First-principles data

rev-vdW-DF2//r2SCAN+rVV10 run on SiOCH, modeled as methylated amorphous SiO2 with 2.8 Si-CH3 and 1.4 OH per nm², full inhibitor layer of aniline (bound by aniline → C6H6N* + H*, opening a bond of the surface), 1.45 nm² cell, 4.1 molecules per nm² (remark: r2SCAN+rVV10 missed its lab check on layers' densities and losses; one patch of a glass that a learned potential made; sensitive to the site; the layer with a gap isn't in its best packing; the slab may have a lower form; this layer may not form) finished: reaction energy of putting back the most weakly held molecule = -0.52 eV